* (0001) face of low quartz (SiO$_2$), initially adsorbate-free and closed by Si–O–Si linkages, with HCl adsorbed to an areal density of 3.5 nm⁻², lateral cell area of 1.44 nm²: HSE06//r²SCAN+rVV10 (remark: a rebuilt layer, which a real surface needn't reach) ΔE$_{vac}$ vs. the unmodified surface (referenced to the potential deep in the slab) -0.61 eV
* NiSi$_2$ in #225, interstitial rhodium (Rh$_{i}$) diffusion: DFT (r2SCAN) (remark: not checked against measurements) E$_m$ (3D) 2.84 eV, formation energy of the highest transition state for Rh migration, referenced to bulk Rh 3.04 eV
* 4H-SiC in #186, C$_{i}$-C$_{i}$ pair, spin-polarized, total moment 1 μB at charge state +1 and 0 μB at charge state 0: hybrid DFT (HSE06) (remark: such values missed their lab check) photoluminescence linewidth at 0 K for recombination of a conduction-band electron with the defect in charge state +1 0.50 eV
* GaN (wurtzite), Dy content 4.17% of cation sites, cell relaxed to zero stress, single Ga$_{46}$Dy$_2$N$_{48}$ SQS, lowest-energy polarization inversion path found with no imposed uniformity, 48 f.u.: DFT-LDA (remark: not checked against measurements) barrier height for polarization switching 113.5 meV per formula unit
* In$_2$O$_3$ with an amorphous structure, O atom (bonded to 4 In at 2.10 to 2.33 Å) (the higher in coupling of 2 such), quenched structure 5, no defects: LAK on r²SCAN geometries (remark: such values missed their lab check; a learned potential made the glass) ¹⁷O QCC (C_Q) 1.76 MHz
* monoclinic HfO$_2$, Ta$_{Hf}$-N$_{O}$ pair, O site in a shell of 4 Hf, mean radius 2.20 Å, charge states +1 and 0 with net moments of 1 μB and 0 μB respectively, the +1 state being metastable: DFT (r2SCAN) (remark: one charge is never the lowest (negative U)) mass-weighted lattice relaxation ΔQ between the +1 and 0 charge states 2.98 amu^½ Å, maximum displacement of any atom between the q = +1 and q = 0 geometries 0.14 Å
* perovskite BaZrO3 with 2 Nb for Zr and 1 Ba vacancy in 8 formula units, lowest arrangement found, stress-free, space group R-3m, pseudocubic axes a ≤ b ≤ c: DFT-LDA (remark: not checked against measurements) lattice parameter a 4.108 Å, lattice parameter b 4.108 Å, cell parameter along the c axis 4.108 Å, V/Z 69.30 Å3, average cation–anion–cation bond angle between linked octahedra 174.5 deg, maximum deviation of the cell angles from 90° 0.2 deg
* GaSb, Te$_{Sb}$-Be$_{Ga}$ pair, 0 charge state, C_3v configuration: RPBE at r²SCAN's lattice mean Be–Sb distance over 3 neighbors of the defect Be atom in a 64-site cell with one k-point 2.457 Å